Simulation summary

| formula | symmetry | system | experiment | method | result |
|---|---|---|---|---|---|
| RuW2N3 | R32 | - | - | HSE03+SOC | average DOS within approximately ±0.4 eV of the Fermi level 0.433 states/eV per atom |
| Ag3In3Te5Se | Cm | - | - | LDA | average DOS within approximately ±0.4 eV of the Fermi level 0.464 states/eV per atom; enthalpy of mixing ΔH_mix from the R-3m end members AgInSe2 and AgInTe2 7.409 meV/atom |
| samarium oxybromide | #129 | - | - | GGA-PBEsol | average DOS within approximately ±0.4 eV of the Fermi level 2.244 states/eV per atom; spin polarization ratio near the Fermi energy 100 %; highest spin moment of any atom 4.975 μB |
| SrAuBi | F-43m | - | - | HSE | average DOS within approximately ±0.4 eV of the Fermi level 0.077 states/eV per atom |
| VMo2Co9 | P-3m1 | - | - | WC | average DOS within approximately ±0.4 eV of the Fermi level 0.963 states/eV per atom |
| Nb2PtCu | #12 | - | - | HISS | average DOS within approximately ±0.4 eV of the Fermi level 0.512 states/eV per atom |
| A15 iron | - | - | Fe (γ, Fm-3m): ordered moment = 0.7 μB (for Fe, neutron diffraction) | LAK | average DOS within approximately ±0.4 eV of the Fermi level 0.606 states/eV per atom; spin polarization ratio near the Fermi energy -64.37 %; highest spin moment of any atom 2.853 μB |
| BeZnPb2Sb2As2 | P1 | - | - | GGA-PBEsol | average DOS within approximately ±0.4 eV of the Fermi level 0.180 states/eV per atom; G_VRH 24.40 GPa; Young's modulus (Voigt–Reuss–Hill average) 63.05 GPa; maximum zone-centre vibrational frequency of the computational cell 514.7 cm-1; ν_VRH 0.292; isotropic aggregate V_P 3.524 km s⁻¹ |
| Pd3Al | #127 | - | - | GGA-PBEsol | average DOS within approximately ±0.4 eV of the Fermi level 0.635 states/eV per atom; G_VRH 64.85 GPa; Young's modulus (Voigt–Reuss–Hill average) 174.2 GPa; elastic modulus C11 298.8 GPa; elastic modulus C12 104.6 GPa; elastic modulus C13 152.9 GPa |
| Mg2IrAl3 | P63/mmc | - | - | HSE | average DOS within approximately ±0.4 eV of the Fermi level 0.324 states/eV per atom |
| MgAlB4 | #191 | 2/2 superlattice | - | r²SCAN | average DOS within approximately ±0.4 eV of the Fermi level 0.109 states/eV per atom |
| hcp MoH | - | - | - | HSE | average DOS within approximately ±0.4 eV of the Fermi level 0.350 states/eV per atom; maximum zone-centre vibrational frequency of the computational cell 1130 cm-1 |
| CuAuSn | #131 | - | - | LDA | average DOS within approximately ±0.4 eV of the Fermi level 0.385 states/eV per atom |
| LuTi2Al3Ga | #42 | - | - | LDA | average DOS within approximately ±0.4 eV of the Fermi level 0.903 states/eV per atom |
| YAg2GaSi | #63 | - | - | HSE | average DOS within approximately ±0.4 eV of the Fermi level 0.283 states/eV per atom; enthalpy of mixing ΔH_mix from the I4/mmm end members YAg2Si2 and YAg2Ga2 -4.487 meV/atom |
| Zr2TiNbGe2 | #115 | - | - | rev-vdW-DF2 | average DOS within approximately ±0.4 eV of the Fermi level 0.630 states/eV per atom |